[r2SCAN meta-GGA] Ti2AuCu (P4mm): density of states N(E) averaged over approximately E_F ± 0.4 eV = 0.535 states/eV per atom
[PET-OMAD-S (machine-learned potential)] ordered PtGe0.5Si0.5 (Pmma), neutral Ge vacancy (VGe), pure-element reservoirs, 32-atom supercell: defect formation energy = 1.2 eV
[r2SCAN meta-GGA] ordered Sb2Se1.5Te1.5, S-for-Se substitution (SSe) (6-fold site) in a sheet, 1/6 substitution: electron affinity = 4.6 eV
[DFT (PBEsol)] ordered W0.5Mo1.5N(100) surface (Imm2), 6.3 Å thick (remark: doubtful: it includes the strain energy of another functional's geometry): surface energy σ = 2.5 J m⁻²
[DFT (PBEsol)] wurtzite ZnS(11-20) surface, 3.8 Å thick: electron affinity = 3.1 eV; vs measured: ZnS (zincblende, F-43m): electron affinity = 3.9 eV
[DFT-LDA] zinc-blende MgTe(110) surface, 6.9 Å thick: electron affinity = 3.6 eV
[DFT (PBEsol)] Nb-W compound Nb2W (Fmmm): atomic volume = 17 Å3/atom
[DFT (PBE)] delafossite PtCoO2(11-20) surface, 5.7 Å thick: surface energy σ = 1.5 J m⁻²